Calculated properties

r2SCAN on r2SCAN+rVV10 geometries gives a theta-Al₂O₃ (001) slab model (space group C2/m, 6 cation layers, no substrate) (indexed on a 11.8 × 2.9 × 5.6 Å cell, 2×1 cell, with 2 HCl taken up on each face per 34 Å² cell) (remark: not checked against measurements; sensitive to the arrangement of H) an abs. face-to-face vacuum-level offset of 0.00 eV. r2SCAN+rVV10 gives an unsupported (111) nanosheet comprising 5 cationic layers of m-HfO₂ (P21/c) (with 2 H2O taken up on each face per 49 Å² cell) (remark: not checked against measurements; sensitive to the arrangement of H) an abs. face-to-face vacuum-level offset of 0.00 eV and an ionization potential change ΔI compared with the bare slab (bulk valence band top to vacuum level, both faces averaged) of -0.49 eV. HSE06 on r2SCAN+rVV10 geometries predicts that a free-standing (001) slab of tetragonal (P42/nmc) Hf₀.₅Zr₀.₅O₂ with 6 cation layers (indexed on a 3.6 × 3.6 × 5.2 Å cell, Hf and Zr in alternate planes, with 2 HF taken up on each face per 26 Å² cell) (remark: not checked against measurements; it may have no barrier to the lower form; sensitive to the arrangement of H; only metastable) has an abs. face-to-face vacuum-level offset of 0.00 eV and an ionization potential change ΔI compared with the bare slab (bulk valence band top to vacuum level, both faces averaged) of -0.14 eV. LDA on r2SCAN+rVV10 geometries predicts that a cubic ZrO₂ (111) slab model (space group P4̄3m, 5 cation layers, no substrate) (with 4 H2O taken up on each face per 45 Å² cell) (remark: not checked against measurements; the film left that phase as it relaxed, and what it became depends on the search; some molecules are loosely bound and turn easily; sensitive to the arrangement of H) has an abs. face-to-face vacuum-level offset of 0.46 eV. LDA on r2SCAN+rVV10 geometries gives an unsupported (101) slab of rutile TiO₂ (space group P42/mnm) containing 6 cation layers (2×1 cell, with 2 NH3 taken up on each face per 50 Å² cell) (remark: not checked against measurements; sensitive to the arrangement of H) an abs. face-to-face vacuum-level offset of 0.00 eV. r2SCAN on r2SCAN+rVV10 geometries predicts that a free-standing (0001) film of 4 cation layers cut from hexagonal (P-3m1) La2O3 (indexed on a 3.9 × 3.9 × 6.1 Å cell, 2×2 cell, with 7 H2O taken up on each face per 53 Å² cell) (remark: not checked against measurements; the film left that phase as it relaxed, and what it became depends on the search; the phase may yet survive in DFT; some molecules are loosely bound and turn easily; sensitive to the arrangement of H) has an abs. face-to-face vacuum-level offset of 0.00 eV. r2SCAN on r2SCAN+rVV10 geometries gives a free-standing (010) nanosheet of β-Ga₂O₃ (C2/m) containing 10 layers of cations (indexed on a 12.2 × 3.0 × 5.8 Å cell, with 7 H2O taken up on each face per 69 Å² cell) (remark: not checked against measurements; some molecules are loosely bound and turn easily; sensitive to the arrangement of H) an abs. face-to-face vacuum-level offset of 0.00 eV. PBEsol on r2SCAN+rVV10 geometries predicts that an isolated AlN(101̄0) slab of 6 cation planes built from the P6_3mc wurtzite phase (2×1 cell, with 4 H2O taken up on each face per 31 Å² cell) (remark: not checked against measurements; sensitive to the arrangement of H) has an abs. face-to-face vacuum-level offset of 0.00 eV.